Computed values

* MnFePt2Ni12 (P4/mmm, no. 123), neutral point defect v_Ni (next to 2 Fe, 8 Ni and 2 Pt), 32-site supercell: r²SCAN density of states within about 0.4 eV of the Fermi level 0.928 states/eV per atom, net spin moment of the cell 31.86 μB, largest spin moment on one atom 3.668 μB